First-principles data

## O vacancy near the interface of orthorhombic Hf0.5Zr0.5O2(100) on amorphous SiO2, 4.4 Å into the amorphous SiO2 from interface 1, at a site bonded to 2 Si
HISS results
remark: one site in one model; a metastable level in HSE06; the same calculation in HSE06 missed its lab check
CTL (+1/0) relative to the o-Hf0.5Zr0.5O2 VBM: 4.99 eV